First-principles data

Calculations on NaPd3Si2 in Imma, orthorhombic with PBEsol yield a magnetic moment per atom of 0.00 μ_B/atom.